First-principles data

## gaseous TeBr(NH2), name: amidobromotellurium
binary-encounter-Bethe (BEB) theory on G0W0 levels//ωB97X-D3(BJ) results
remark: not checked against measurements
electron-impact ionization rate coefficient (Maxwellian electrons, kT = 2 eV): 8e-16 m³/s
electron-impact ionization rate coefficient (Maxwellian electrons, kT = 3 eV): 5.1e-15 m³/s
electron-impact ionization rate coefficient (Maxwellian electrons, kT = 5 eV): 2.6e-14 m³/s
electron-impact ionization rate coefficient (Maxwellian electrons, kT = 10 eV): 1.1e-13 m³/s